DFT results

HSE06 on r²SCAN geometries gives ZnO (P63mc) with Ge on 6.25% of the Zn sites (2.6×10²¹ cm⁻³) (periodic array of neutral dopants, at the undoped r2SCAN lattice, site symmetry m, no spin-orbit coupling) (remark: not checked against measurements) a calculated average energy of the Ge s in-gap band measured from the valence-band maximum of 1.32 eV, a calculated bottom of the Ge s level in the gap, above the valence band edge of 1.28 eV, a calculated energy of the top of the Ge s gap level above E$_v$ of 1.41 eV, a filling of the Ge s level in the gap of 100 % and a Ge localization of the in-gap Ge-s level of 31 %.